Simulation summary

| compound | system | functional | remark | d_min(Co–Si) [angstrom] | distance from Co to its farthest bonded Si neighbor [angstrom] | Co–Si(ads) bond length [angstrom] |
|---|---|---|---|---|---|---|
| pristine CoSi2(111) terminated by a complete Si–Co–Si triple layer | surface Co atom (bonded to 7 Si, and to Si of the adsorbate; 0.5 Å below the adsorbate-free surface's top heavy atom) beside reacted SiH4 (split into SiH3 (on Co) and H (on Co and Si)), coverage 0.91 × 10¹⁴ cm⁻² | r2SCAN+rVV10 | other products may be lower | 2.23 | 2.40 | 2.36 |